Computed values

r2SCAN meta-GGA run on FeB-type TiSi [Pnma], (001) surface, 14.9 Å film finished: electron work function = 4.1 eV
r2SCAN meta-GGA run on PdIrSi2(100) slab [Pmn21, No. 31], 3.5 Å slab finished: electron work function = 4.7 eV
DFT (PBE) run on Sn2Si2Ge3C(010) slab [Cm, No. 8], 9.7 Å slab finished: electron work function = 4.4 eV
DFT-LDA run on TiS(11-20) slab [P-6m2, No. 187], 4.9 Å slab finished: electron work function = 4.1 eV
DFT (PBEsol) run on Al4CuRh(100) slab [I422, No. 97], 11.9 Å slab finished: electron work function = 4.1 eV
vdW-DF-cx run on TiSnSe4 [C2/m], sheet, 1 layer finished: electron work function = 5.8 eV
r2SCAN meta-GGA run on ordered Hf0.6Ti0.4N(100) slab [C2/m, No. 12], 18.2 Å slab finished: electron work function = 4.2 eV
DFT-LDA run on Al3Lu(0001) slab [P63/mmc, No. 194], 9.2 Å slab finished: electron work function = 4.2 eV
DFT (PBEsol) run on CuO, (101) slab, ca. 8 Å thick finished: electron work function = 5.4 eV
PW91 run on MoC(10-10) slab [P63/mmc, No. 194], 5.0 Å slab finished: electron work function = 4.6 eV; vs expt.: MoC (phase not stated): work function = 3.8 eV
DFT (PBE) run on TiSi2, (001) slab, ca. 11 Å thick finished: electron work function = 3.5 eV
DFT (PBE) run on rock-salt HfC(001) slab, 9.3 Å slab finished: electron work function = 3.9 eV; vs expt.: HfC (Fm-3m): work function = 4 eV
HSEsol run on ordered Zr0.5Ti0.5Si, (100) slab, ~7 Å thick, indexed on the ordered crystal's axes, outermost Ti replaced by Ta (remark: doubtful: this k-mesh is coarse for a metal) finished: electron work function = 3.8 eV
DFT (PBEsol) run on PdSi(001) slab [Pmmn, No. 59], 10.0 Å slab (remark: doubtful) finished: electron work function = 4.1 eV
rVV10 run on ThB12(001) slab [Fm-3m, No. 225], 7.6 Å slab finished: electron work function = 5.1 eV
PW91 run on AlAg(10-11) slab [R-3m, No. 166], 7.7 Å slab finished: electron work function = 3.9 eV
DFT (PBE) run on S [Pm-3m], (001) surface, 5.1 Å film finished: electron work function = 5.6 eV; vs expt.: S (Fddd): work function = 5.4 eV
DFT (PBEsol) run on Heusler AlRu2Ti(110) slab, 8.5 Å slab finished: electron work function = 4.7 eV
DFT-LDA run on Cu [Fm-3m], (110) surface, 13.9 Å film finished: electron work function = 4.6 eV; vs expt.: work function = 4.45 eV (fcc, (110) face)
vdW-DF-cx run on Hf5CN4(110) slab [I4/m, No. 87], 15.3 Å slab finished: electron work function = 2.3 eV
DFT (PBEsol) run on ordered NiGe0.5Si0.5(010) slab [P21/m, No. 11], 6.8 Å slab finished: electron work function = 4.7 eV
DFT (PBE) run on ordered Ta0.5Nb0.5C(11-20) slab [P-6m2, No. 187], 3.7 Å slab finished: electron work function = 4.0 eV
DFT (PBEsol) run on Pt3Sc2Si2(010) slab [Pbam, No. 55], 8.7 Å slab finished: electron work function = 3.8 eV
DFT (PBE) run on orthorhombic PtGe(001) slab, 9.1 Å slab finished: electron work function = 4.7 eV
DFT (PBEsol) run on V2C [P-3m1], (10-10) surface, 12.4 Å film finished: electron work function = 3.3 eV
DFT (PBEsol) run on fluorite-type CoSi2(111) slab [Fm-3m, No. 225], 15.3 Å slab finished: electron work function = 5.2 eV; vs expt.: CoSi2 (Fm-3m): work function = 4.4 eV (approximate mid-value of reported values)
vdW-DF-cx run on PtFe, (110) slab, ca. 8 Å thick finished: electron work function = 4.9 eV
DFT (PBE) run on WN(10-10) slab [P63/mmc, No. 194], 9.8 Å slab finished: electron work function = 4.5 eV; vs expt.: WN (phase not stated): work function = 5 eV
DFT (PBE) run on rock-salt ZrN [Fm-3m], (001) surface, 13.8 Å film finished: electron work function = 2.3 eV; vs expt.: ZrN (Fm-3m): work function = 3.9 eV
DFT (PBEsol) run on Ta2BP [R-3m], (11-20) surface, 10.0 Å film finished: electron work function = 4.5 eV
DFT (PBEsol) run on TiNb(100) slab [Cmmm, No. 65], 6.4 Å slab finished: electron work function = 3.6 eV
DFT (PBE) run on rhombohedral Bi(10-11) slab [R-3m, No. 166], 11.1 Å slab finished: electron work function = 4.3 eV; vs expt.: Bi (α-As type, R-3m): work function = 4.3 eV